When FeNiO2 (P4/mmm) (-2.25% biaxial strain in the (001) plane) is calculated with DFT-PBEsol, the average DOS within approximately ±0.2 eV of the Fermi level is 1.031 states/eV per atom, the mean carrier speed at the Fermi energy is 1.939 10⁵ m/s, the spin polarization around the Fermi energy is -54.94 %, the largest single-site spin moment (m_max) is 3.687 μ_B, the E_strained − E_unstrained is 6.023 meV per atom and the mean biaxial stress (tension positive) is -4.213 GPa. When BiTe (Fm-3m) ((110) biaxial strain, ε∥ = +1.5%, ε⊥ = 0) is calculated with TPSS, the average DOS within approximately ±0.2 eV of the Fermi level is 0.860 states/eV per atom. We ran DFT-PBE on Ta2Nb3C5 (Immm) (-1.5% uniaxial strain along [100]) and found that its average DOS within approximately ±0.2 eV of the Fermi level is 0.334 states/eV per atom. We ran r²SCAN+D3(BJ) on HfNbSe4 (P2/m) (at 2 GPa) and found that its average DOS within approximately ±0.2 eV of the Fermi level is 0.393 states/eV per atom.